compound & space group & case & theory & result \\
\hline
gallium antimonide & F-43m & Sb primary knock-on atom (PKA), T = 0 K, 144 atoms, CN = 4 (Ga), initial velocity along [0.17 -1 0.01], 48° off the PKA→bonded neighbor vector, impact parameter b = 1.8 Å to Ga 4.8 Å ahead & r2SCAN molecular dynamics & farthest excursion of the struck atom (after a recoil of 17.2 eV) 5.77 Å; farthest excursion of the struck atom (after a recoil of 18.8 eV) 6.15 Å; farthest excursion of the struck atom (after a recoil of 20.6 eV) 6.57 Å \\
antimony telluride & - & Te primary knock-on atom (PKA), Bi2Te3-type, 6 Sb nearest neighbours, 140 atoms, 0 K, lattice fixed at r2SCAN+rVV10, PKA launched about 3° off [0001], 48° away from a bonded neighbour, passing 2.4 Å from the Sb atom lying 2.1 Å ahead & r2SCAN molecular dynamics & farthest excursion of the struck atom (after a recoil of 6.91 eV) 2.15 Å; farthest excursion of the struck atom (after a recoil of 8.29 eV) 2.80 Å; farthest excursion of the struck atom (after a recoil of 9.95 eV) 3.55 Å; farthest excursion of the struck atom (after a recoil of 10.9 eV) 3.97 Å; farthest excursion of the struck atom (after a recoil of 11.9 eV) 5.00 Å \\
tungsten disulfide & - & W primary knock-on atom (PKA), 2H, bonded to 6 S, 150 atoms at 0 K, r2SCAN+rVV10 lattice, kick [-1 0.52 0.48 0.11], 36° off bond, 0.9 Å impact parameter with the W atom 3.0 Å ahead & r2SCAN molecular dynamics & farthest excursion of the struck atom (after a recoil of 32.6 eV) 3.71 Å; farthest excursion of the struck atom (after a recoil of 35.7 eV) 4.21 Å \\
silica & - & Si primary knock-on atom (PKA), low-quartz structure, supercell of 180 atoms at 0 K, struck atom bound to 4 O and launched along [-0.06 -0.94 1 0.29], 48° from the vector to one of them, O at forward distance 1.1 Å and lateral offset 1.2 Å & r2SCAN molecular dynamics & farthest excursion of the struck atom (after a recoil of 35.7 eV) 5.29 Å \\
boron nitride & - & N primary knock-on atom (PKA), hexagonal BN structure, bonded to 3 B, 192-atom cell at 0 K, at r2SCAN+rVV10's lattice, kicked about 3° off [-1010], 3° from pointing at a bonded neighbour, on a line that passes 0.1 Å from the B atom 1.4 Å ahead & r2SCAN molecular dynamics & farthest excursion of the struck atom (after a recoil of 11.9 eV) 0.51 Å; farthest excursion of the struck atom (after a recoil of 17.2 eV) 0.59 Å; farthest excursion of the struck atom (after a recoil of 20.6 eV) 0.62 Å; farthest excursion of the struck atom (after a recoil of 24.8 eV) 0.66 Å; farthest excursion of the struck atom (after a recoil of 29.7 eV) 0.70 Å; farthest excursion of the struck atom (after a recoil of 35.7 eV) 0.81 Å \\
Si2N2O & - & recoiling Si atom, sinoite structure, axes c < b < a, bonded to 3 N and 1 O, 200-atom cell at 0 K, kicked about 3° off [100], 59° from pointing at a bonded neighbour, on a line that passes 1.5 Å from the N atom 0.9 Å ahead & r2SCAN molecular dynamics & farthest excursion of the struck atom (after a recoil of 35.7 eV) 4.56 Å; farthest excursion of the struck atom (after a recoil of 42.8 eV) 4.72 Å; farthest excursion of the struck atom (after a recoil of 46.9 eV) 4.78 Å; farthest excursion of the struck atom (after a recoil of 51.4 eV) 5.57 Å \\